Calculated properties

With HSE06 on r2SCAN+rVV10 geometries, we obtain for a bilayer of H-WSeTe (Se-W-Te from the bottom) on H-WSeTe (Te-W-Se from the bottom) in AbA BcB stacking (sites lettered from the bottom, anions in capitals) (remark: not checked against measurements) an energy separation of the two uppermost valence bands at the K point of 66 meV and an interlayer electrostatic potential difference (top minus bottom, averaged over each layer's atoms) of -61.2 mV.